H at an interstitial site near the interface between HfO₂/SiO₂ and strained Si₀.₇₅Ge₀.₂₅(001) (in-plane lattice parameter of Si), 0.1 Å into the Si0.75Ge0.25 from interface 1, the upper (001) face of Si0.75Ge0.25 against SiO2, bonded to 1 Ge + 1 Si at charge +1, bonded to 1 Si at charge -1
functional: r²SCAN
remark: one site in one model; shallow levels aren't counted
energetically favoured charge state with EF at the top of the Si₀.₇₅Ge₀.₂₅ valence band: 1 e
stable charge state for the Fermi level at the Si₀.₇₅Ge₀.₂₅ conduction band minimum: -1 e